Calculated properties

PBEsol+DMFT predicts that LaCr2Si2 in #139 (remark: not the ground state) has a largest long-lived d-shell local moment in the paramagnetic state of 2.314 Bohr magnetons and a max. d-shell μ_inst of 2.947 Bohr magnetons.

r2SCAN+rVV10 predicts that CoFe7 in #225 has a net magnetization of 2.67 μB per atom.

r²SCAN predicts that Cd3Be2STe4 in #8 (+3% [010]/[100] shear strain) has a strain energy E_s of 1.277 meV atom⁻¹ and a tangential stress of 0.494 GPa.

GGA-PBEsol predicts that NaAu3ZrTe4 in Imm2 has an E_form of -0.37 eV per atom.

GGA-PBEsol predicts that Rb3NbO4 in I-42m has a volume of 23.9 Å³ per atom.

GGA-PBEsol predicts that CdHg5S2Te4 in P3m1 has a G_VRH of 13.88 GPa, an E_VRH of 37.76 GPa, a c11 of 67.74 GPa, a c12 of 34.77 GPa, a c13 of 31.16 GPa and a c33 of 75.69 GPa.

GGA-PBEsol predicts that K2CdTiO4 in I-4 (+3.38% shear strain between [001] and [110]) has a strain energy E_s of 1.448 meV atom⁻¹ and a tangential stress of 0.793 GPa.

r²SCAN gives Zr3Ti3C2N4 in #25 (+2.4% strain applied along the [010] axis) a volume of 11.3 Å³ per atom.